At the optB88-vdW//rev-vdW-DF2 level, Ru(CH2CHCHCH2)(PhEt) adsorbed on Ru(10-15) precovered with 11.8 H per nm² (1.69 nm² cell, PhEt: ethylbenzene) (remark: the same calculation in rev-vdW-DF2 missed its lab check on clean surfaces; an adsorbate's ring lies on the surface, and has nearly left its metal) shows an adsorption energy (negative if bound) of -2.82 eV and a change in adsorption energy from the clean surface (positive if weaker) of 1.62 eV. At the optB88-vdW//rev-vdW-DF2 level, Mo(PhEt)2 adsorbed on Mo(110) precovered with 9.1 CO per nm² (1.75 nm² cell, PhEt: ethylbenzene) (remark: the same calculation in rev-vdW-DF2 missed its lab check on clean surfaces; includes a transfer of charge that depends on the cell, and is probably overstated) shows an adsorption energy (negative if bound) of -2.36 eV.